Computed values

[DFT-r2SCAN] InAuNi in Imma, orthorhombic: lattice constant a = 5.541 angstrom, lattice constant b = 6.645 angstrom, unit-cell edge length c = 5.980 angstrom, mass per unit volume = 11.18 g/cm3, average nearest-neighbour interatomic distance = 2.629 angstrom
[MACE-MPA-0 (machine-learned potential)] Pt₄MgCa₂Ge₃ in P-4m2, tetragonal: isotropic shear modulus μ (Hill approximation) = 21.68 GPa, E_VRH = 60.16 GPa, C11 = 111.3 GPa, C12 = 58.76 GPa, C13 = 91.32 GPa, C33 = 138.2 GPa
[SOGGA] Ir₃Co₃Cr₂ in Fmmm, orthorhombic, +2.25% [100] uniaxial strain (remark: doubtful): net magnetization = 0.0 μB per atom
[DFT-r2SCAN] Al₅AgIrY in C2/m, monoclinic: smallest first-neighbour distance of silver = 2.529 angstrom, largest Ag–ligand distance in the first coordination shell = 2.759 angstrom
[DFT-r2SCAN] In₃Fe₃Mn₂ in Pmmm, orthorhombic: near-Fermi-level density of states (DOS, window half-width ≈ 0.2 eV) = 0.522 states/eV per atom, spin polarisation near the Fermi level = -40.23 %, maximum atom-resolved spin moment = 3.668 μB
[HSE03] Ni₄La₂Sb₂CN in C2/m, monoclinic: computed E_g = 0.0 eV
[r²SCAN+D3(BJ)] alpha-SeO₂, -1.2% [100] uniaxial strain: computed lowest direct bandgap = 4.179 eV
[DFT-PBEsol] AlCo₄Mn₂Si in R-3m, rhombohedral: bulk modulus B = 230 GPa
[Stillinger-Weber (force field)] Cd₆SSe₂Te₃ in Pmm2, orthorhombic: bulk modulus B = 48 GPa
[DFT-PBEsol] NaIn4I5 in R-3m: C13 = 15.92 GPa, C33 = 23.10 GPa, C44 = 14.13 GPa, Voigt-Reuss-Hill Poisson ratio ν_VRH = 0.325, longitudinal sound speed in the polycrystalline material = 2.364 km s⁻¹, isotropic aggregate V_S = 1.204 km s⁻¹
[r²SCAN+rVV10] Pt₃TaSe₈ in C2/m, monoclinic, under 4 GPa: computed E_g = 0.0 eV
[DFT-PBEsol] Zn₂Pt₃V in P4/mmm, tetragonal: lattice constant a = 2.765 angstrom, unit-cell edge length c = 10.95 angstrom, mass per unit volume = 15.22 g/cm3, average nearest-neighbour interatomic distance = 2.656 angstrom